Simulation summary

transition-state theory on ωB97M-V//r2SCAN+rVV10 predicts that the reaction AsH3 → AsH2* + H* (opening one of the surface's Si-Si bonds) on Si(100)-(2×1) with Cl-Si-Si-Cl surface dimers (one Cl per dimer atom) (supercell area 1.18 nm², p_gas = 10 Pa) (remark: r2SCAN+rVV10 missed its lab check on sticking probabilities; the product can fall back, so it assumes a further step that takes 1 s; with estimated vibrations) has a log10 of the net rate per site in s⁻¹ at 150 °C, ignoring competing reactions of -23.9, a log10 of the net rate per site in s⁻¹ at 250 °C, ignoring competing reactions of -19.2, a log10 of the net rate per site in s⁻¹ at 350 °C, ignoring competing reactions of -15.9 and a log10 of the net rate per site in s⁻¹ at 450 °C, ignoring competing reactions of -14.4.
B2GP-PLYP-D3(BJ)//ωB97X-D3(BJ) predicts that the gas-phase dissociative ionization e⁻ + SbH2(SiMe3) → SbH2 + SiMe3⁺ + 2 e⁻ (remark: not checked against measurements) has a minimum energy thermochemically required for the reaction at 0 K of 8.78 eV.
HSE06 + transition-state theory with a kT/h prefactor predicts that a regular O site near the a-Al2O3/bixbyite In2O3(001) interface (3.1 Å into the amorphous Al2O3 from interface 2, total charge +1, reaction: O-H → H on another O, sought towards the channel's middle) (remark: one path at one site in one model; may include a change elsewhere in the stack; not checked against measurements) has a decadic logarithm of the forward rate constant in 1/s, corrected for zero-point energy, at 125 °C of 6.7 and a decadic logarithm of the forward rate constant in 1/s, corrected for zero-point energy, at 400 °C of 9.5.
RPBE predicts that gold(100) has a work function Φ of 4.89 eV.